First-principles data

1. CaPtSn(10-10) (P-62m), thickness t = 19.1 Å: HSE12s density of states within about 0.2 eV of the Fermi level 0.357 states/eV per atom
2. LaAlSi<sub>2</sub>(11-20) (P-3m1), thickness t = 8.3 Å: rev-vdW-DF2 density of states within about 0.2 eV of the Fermi level 0.391 states/eV per atom